Computed values

At the RPBE//PBE0-D3(BJ) level, the gas-phase reaction CH2CCO → CH2C + CO (remark: not checked against measurements) shows a reaction enthalpy at 298 K of 215.2 kJ mol⁻¹. At the r2SCAN-D4//PBE0-D3(BJ) level, the gas-phase reaction SiBr2I2 → SiBr2 + I2 (remark: not checked against measurements) shows a reaction enthalpy at 298 K of 287.1 kJ mol⁻¹. According to CCSD(T)//PBE0-D3(BJ), the gas-phase reaction Al(CH3O)(CH3)2 → Al(CH3O)(CH3) + CH3 (remark: not checked against measurements) has a reaction enthalpy at 298 K of 344.8 kJ mol⁻¹. According to CCSD(T)//PBE0-D3(BJ), the gas-phase reaction W(CH3)6 → W(CH3)5 + CH3 has a reaction enthalpy at 298 K of 157.1 kJ mol⁻¹. According to ωB97M-V//ωB97X-D3(BJ), the vapor-phase conversion of TaI5 and AlH(CH3)2 into TaHI4 and Al(CH3)2I by exchange of ligands (remark: not checked against measurements) has an enthalpy of reaction at 298 K of -71.8 kJ mol⁻¹, a ΔG_r at 1 bar and 100 °C of -77.7 kJ mol⁻¹, a ΔG_r at 1 bar and 200 °C of -79.5 kJ mol⁻¹, a ΔG_r at 1 bar and 300 °C of -81.3 kJ mol⁻¹ and a ΔG_r at 1 bar and 400 °C of -83.1 kJ mol⁻¹. According to CCSD(T)//ωB97X-D3(BJ), the vapor-phase conversion of GeCl4 and AlH3 into GeHCl3 and AlH2Cl by exchange of ligands (remark: not checked against measurements) has an enthalpy of reaction at 298 K of -106.0 kJ mol⁻¹. According to ωB97M-V//ωB97X-D3(BJ), the gas-phase ligand exchange Mo(CH2CHCH2)Cp(CO)2 + AlCl3 → MoCpCl(CO)2 + Al(CH2CHCH2)Cl2 (remark: not checked against measurements) has an enthalpy of reaction at 298 K of 148.9 kJ mol⁻¹, a ΔG_r at 1 bar and 100 °C of 131.5 kJ mol⁻¹, a ΔG_r at 1 bar and 200 °C of 127.3 kJ mol⁻¹, a ΔG_r at 1 bar and 300 °C of 123.1 kJ mol⁻¹ and a ΔG_r at 1 bar and 400 °C of 119.0 kJ mol⁻¹. According to ωB97M-V//ωB97X-D3(BJ), the vapor-phase conversion of Ni(CH2CHCH2)2 and AlCl3 into Ni(CH2CHCH2)Cl and Al(CH2CHCH2)Cl2 by exchange of ligands (remark: not checked against measurements) has an enthalpy of reaction at 298 K of 109.7 kJ mol⁻¹, a ΔG_r at 1 bar and 100 °C of 91.4 kJ mol⁻¹, a ΔG_r at 1 bar and 200 °C of 87.2 kJ mol⁻¹, a ΔG_r at 1 bar and 300 °C of 83.1 kJ mol⁻¹ and a ΔG_r at 1 bar and 400 °C of 79.0 kJ mol⁻¹.